Simulation summary

1. rhombohedral Cu2ZrCl6 (space group R-3, #148): PET-OMat-S+D3(BJ) (machine-learned potential) heat of formation -1.40 eV per atom
2. trigonal Ir2Al3 (space group P-3m1, #164): r²SCAN heat of formation -0.85 eV per atom
3. rhombohedral Zn2SnSiO6 (space group R3, #146): SevenNet-0+D3(BJ) (machine-learned potential) heat of formation -1.90 eV per atom
4. tetragonal Zr2Ti2BiSb (space group I4mm, #107): PET-OMAD-S (machine-learned potential) heat of formation -0.53 eV per atom
5. tetragonal LaIrGaN (space group P4/nmm, #129): HSE06 heat of formation -0.90 eV per atom
6. trigonal Ti2W (space group P-3m1, #164): PBEsol heat of formation -0.02 eV per atom
7. rhombohedral YGaO3 (space group R32, #155): PBEsol heat of formation -2.65 eV per atom
8. orthorhombic ordered Sn0.25Si0.25Ge0.5 (space group Pmm2, #25): PET-OMat-S (machine-learned potential) heat of formation 0.08 eV per atom
9. orthorhombic TaZrV2N4 (space group Pmm2, #25): HSE06 heat of formation -1.24 eV per atom
10. orthorhombic Ta2VB4 (space group Immm, #71): LDA (remark: doubtful: it includes the strain energy of another functional's geometry) heat of formation -0.78 eV per atom
11. rhombohedral Ba2CN2O (space group R-3m, #166): MS1 heat of formation -1.43 eV per atom
12. tetragonal Mg2TiCu (space group I4/mmm, #139): PET-OMat-S (machine-learned potential) heat of formation 0.03 eV per atom